When ZnAl2GeN4 (I-42m) is calculated with r2SCANh, the calculated width of the largest electronic gap close to E_F is 4.189 eV and the calculated HOMO-LUMO gap is 4.189 eV.
We ran HSE on a (010)-oriented Hf2 N3 Y2 surface (C2/m) (5.0 Å thick) and found that its E_vac − E_F is 3.0 eV.
When Ge2SnSiO8 (P-1) is calculated with r²SCAN, the mass density is 6.062 g/cm³, the ⟨d_NN⟩ is 1.841 Å, the lattice parameter a is 4.461 Å, the b lattice parameter is 5.292 Å, the unit cell dimension c is 5.294 Å and the mean bond length at the Si site for 6-fold coordination is 1.815 Å.
We ran HSEsol on Cu1 Mn1 Rb1 S2 (I-4m2) and found that its maximum site-projected spin moment is 4.397 Bohr magnetons.
We ran WC on NdScGe (I4/mmm) and found that its electronic DOS in a window of about ±0.2 eV centered on the Fermi energy is 5.254 states/eV per atom, its spin polarization near the Fermi level is 92.25 % and its maximum site-projected spin moment is 3.437 Bohr magnetons.
When a (001)-oriented Ca1 Cd1 Pd1 surface (Pnma) (8.4 Å thick) is calculated with HSEsol, the calculated energy gap is 0.0 eV.
We ran HSE on a (100)-oriented Al2 Pd1 Pt8 surface (C2/m) (13.3 Å thick) and found that its E_vac − E_F is 4.9 eV.
When a neutral interstitial N atom in Ca1 P4 Ru6 (P-6m2) (supercell of 33 atoms) is calculated with optB86b-vdW, the electronic DOS in a window of about ±0.4 eV centered on the Fermi energy is 0.581 states/eV per atom.
When the (11-20) surface of Ag4Al3 (R-3m) (7.2 Å film) is calculated with DFT-LDA, the specific surface energy is 1.4 J/m2.
When chalcopyrite AgGaSe2 is calculated with MACE-MPA-0 (machine-learned potential), the E_form is -0.5 eV/atom. Measurements on AgGaSe2 (I-42d) find a formation enthalpy of -239.4 kJ/mol (298 K, EMF).
When La3 Pb4 Ru4 Si4 Y1 (Cm) is calculated with GGA-PBEsol, the volume per atom is 22 A^3/atom.
When a (010)-oriented Ga1 Pt2 Zr2 surface (C2/c) (5.6 Å thick) is calculated with vdW-DF2 (remark: doubtful: it includes the strain energy of another functional's geometry), the specific surface energy is 1.2 J/m2.
We ran TM on the (010) surface of Ga2O3 (Pbcn) (10.0 Å film) and found that its valence band maximum below the vacuum level is 6.7 eV.
We ran HSEsol on a (110)-oriented film of Hf2 Rh1 Zn1 (roughly 9 angstroms thick) and found that its E_vac − E_F is 4.3 eV.
We ran HSE on a neutral Si vacancy defect (next to 1 Ge, 1 Si and 2 Sn) in ordered Si0.5Ge0.25Sn0.25 (Imm2) (32 atoms per supercell, pure elements as reference) (remark: doubtful: it includes the strain energy of another functional's geometry) and found that its ΔE_f is 2.0 eV.
We ran GGA-PBEsol on Mo1 Zn2 Zr3 (Cmmm) and found that its bulk modulus K is 127 GPa.
When Te substituting for Cd in wurtzite CdSe (P63mc) (1 in 18) is calculated with sX-LDA, the calculated width of the largest electronic gap close to E_F is 0.778 eV and the calculated HOMO-LUMO gap is 0.778 eV. As measured, undoped CdSe (P63mc) has a band gap of 1.7 eV (bulk).
We ran HSE on a neutral Sb vacancy defect in Ga1 Sb1 (P42/mnm) (supercell of 32 atoms) and found that its calculated width of the largest electronic gap close to E_F is 0.318 eV and its calculated HOMO-LUMO gap is 0.000 eV. When undoped Ga1 Sb1 (zincblende, F-43m) is measured, the band gap is 0.75 eV (300 K).
When Zn3Al2Te6 (R3) is calculated with r²SCAN, the reciprocal of the direction-averaged inverse hole effective mass is 0.635 mₑ.
We ran OFR2 on Sr2Cu (Pnma) and found that its electronic DOS in a window of about ±0.4 eV centered on the Fermi energy is 0.876 states/eV per atom.
When a neutral Ag vacancy (next to 9 Ag and 3 Al) in Ag3Al (C2/c) (32-atom cell, Ag-rich) is calculated with HSE (remark: doubtful: it includes the strain energy of another functional's geometry), the ΔE_f is 0.7 eV.
We ran DFT-LDA on an isolated sheet of Bi2 I2 S1 Te1 (Pm) (3L) and found that its reciprocal of the direction-averaged inverse hole effective mass is 0.743 mₑ.
When Cs2PaF7 (C2/c) is calculated with GGA-PBEsol, the calculated smallest valence-to-conduction band gap at the same k-point is 4.222 eV.
We ran r²SCAN on La2 O5 Sn1 (Pbam) and found that its E_form is -3.0 eV/atom.
We ran GGA-PBEsol on Co2 Pd3 Si10 (Immm) and found that its volume per atom is 14 A^3/atom.
We ran r²SCAN on substitutional Fe on the Ga site (next to 1 In, 1 S and 2 Se) in a sheet of Ga3 In1 S1 Se3 (on 1 of 12 sublattice sites) and found that its CBM depth below vacuum is 5.0 eV.
We ran DFT-LDA on the (11-20) surface of Rb2MgFeH6 (P-3m1) (11.9 Å film) and found that its CBM depth below vacuum is 2.1 eV.
We ran AM05 on a (100)-oriented Ni3 Pt4 Sn1 surface (I4/mmm) (5.8 Å thick) and found that its E_vac − E_F is 4.9 eV.
We ran GGA-PBEsol on substitutional Sn on the Ga site (site 2 of 4) in Al1 Ga4 In1 P6 (Pmm2) (on 1 of 8 sublattice sites) and found that its substitution energy E_sub is 1.7 eV.
We ran B3LYP on Ca1 O3 Si1 (Cmcm) and found that its calculated energy gap is 5.8 eV.
We ran r²SCAN on the (311) surface of CrRh3 (Pm-3m) (6.8 Å film) (remark: doubtful: it includes the strain energy of another functional's geometry) and found that its specific surface energy is 2.6 J/m2.
We ran HSE on a (110)-oriented Ag1 Al1 O2 surface (I-42d) (7.0 Å thick) and found that its CBM depth below vacuum is 3.9 eV.